Simulation summary

Crystal & Space group & System & Functional & Remark & DOS within ~0.4 eV of E$_F$ [states/eV per atom] \\
\hline
CaSc2In9 & P4/mmm & neutral In vacancy (site 2 of 4), 24-atom cell & r2SCAN+D3(BJ)-ATM & doubtful & 0.458 \\
RhNiCu$_2$Al$_4$ & Amm2 & neutral Al vacancy (site 2 of 2), 32-site supercell & hybrid DFT (HSE06) & - & 0.256 \\
HfNi2Si2 & P4/nmm & Zr substituting for Hf, 1 in 8 & WC & - & 0.458 \\
Hf4PdCu & Cmmm & neutral Cu vacancy, 36-atom cell & r2SCAN+D3(BJ)-ATM & - & 0.629 \\